formula  space group  method  heat of formation [eV atom⁻¹]  lab value
WTiN₂  P3̄m1  PBE  -0.98  -
Ni₂Ge  Pnma  PBE  -0.29  formation enthalpy = -26.3 kcal/mol, or -0.38 eV/atom (298 K)